Simulation summary

Q: What does r2SCAN+rVV10 give for rhombohedral Y<sub>8</sub>Si<sub>3</sub>Te<sub>3</sub>S [R-3m]?
A: The reflectance (450 nm) is 36 %, the reflectance (550 nm) is 34 %, the reflectance (633 nm) is 41 % and the reflectance (650 nm) is 41 %.

Task: estimate the r2SCAN meta-GGA result for Nd2Mn3Cu9P7 [P-6].
Answer: reflectance (450 nm) 47 %, reflectance (550 nm) 50 %, reflectance (633 nm) 50 % and reflectance (650 nm) 50 %

Task: estimate the r2SCAN meta-GGA result for cubic VFeBeGa [F-43m].
Answer: reflectance (450 nm) 52 %, reflectance (550 nm) 54 %, reflectance (633 nm) 51 % and reflectance (650 nm) 52 %

Q: What does r2SCAN meta-GGA give for orthorhombic Zr<sub>6</sub>Rh<sub>5</sub>Ir [Immm]?
A: The reflectance (450 nm) is 37 %, the reflectance (550 nm) is 41 %, the reflectance (633 nm) is 51 % and the reflectance (650 nm) is 53 %.